Computed values

Bi₃ReO₈ (bismuth rhenium oxide) (I2₁3) by r²SCAN+SOC -> Eg (r2SCAN+SOC) 3.04 eV
La2MgTiO6 (P21/c) by r²SCAN+SOC -> Eg (r2SCAN+SOC) 3.67 eV
Y₂MgZrO₆ (yttrium magnesium zirconium oxide) (P2₁/c) by r²SCAN+SOC -> Eg (r2SCAN+SOC) 5.04 eV
KPa(PO4)2 (P-3) by r²SCAN+SOC -> Eg (r2SCAN+SOC) 2.73 eV
BaAg₂ZrS₄ (barium silver zirconium sulfide) (I222) by r²SCAN+SOC -> Eg (r2SCAN+SOC) 1.09 eV
HgB₄O₆F₂ (P1̄) by r²SCAN+SOC -> Eg (r2SCAN+SOC) 3.62 eV
CsRb₂Br₃ (cesium rubidium bromide) (P3̄m1) by r²SCAN+SOC -> Eg (r2SCAN+SOC) 4.81 eV
Cs₃Ag(SeO₄)₂ (P3̄m1) by r²SCAN+SOC -> Eg (r2SCAN+SOC) 3.05 eV
NaAg₃Br₄ (sodium silver bromide) (I4̄2m) by r²SCAN+SOC -> Eg (r2SCAN+SOC) 2.04 eV
C₁₂H₁₄Cl₂I₄N₂Pb (P2₁/c) by r²SCAN+SOC -> Eg (r2SCAN+SOC) 1.84 eV
NaCa₂InF₈ (sodium calcium indium fluoride) (Pmmm) by r²SCAN+SOC -> Eg (r2SCAN+SOC) 4.78 eV
trichlorosulfonium tetrachloroaluminate (AlSCl₇) (Pc) by r²SCAN+SOC -> Eg (r2SCAN+SOC) 3.11 eV